* RuWTa4 (space group Cmmm), start: PBEsol: G0W0@PBEsol electron λ_inel (2 eV, G₀W₀ on PBEsol) 5.0 nm, G0W0/PBEsol hot-hole lifetime at 2 eV 7.3 fs, hot-hole inelastic scattering length at 2 eV by G0W0 starting from PBEsol 2.1 nm, electron λ_inel (5 eV, G₀W₀ on PBEsol) 0.9 nm
* NiFe3 (space group P4/mmm): G0W0@PBEsol electron λ_inel (2 eV, G₀W₀ on PBEsol) 0.9 nm, G0W0/PBEsol hot-hole lifetime at 2 eV 2.5 fs, ratio of majority-spin to minority-spin electron inelastic mean free paths at 2 eV (G0W0 on PBEsol) 21.4